Calculated properties

LAK on r2SCAN geometries predicts that an O atom (bonded to 3 In and 1 Zn; 2.64 Å from the defect) at an O vacancy (charge 0; the missing O was bonded to 1 In, 1 Ga and 1 Zn; nearest metals Ga at 1.5 Å, Zn at 1.7 Å, In at 2.1 Å, Ga at 2.8 Å and Ga at 3.3 Å) in a-InGaZnO4 (low density, 5.53 g/cc) (remark: such values missed their lab check; a learned potential made the glass) has a ¹⁷O NMR quadrupolar coupling parameter C_Q of 3.32 MHz.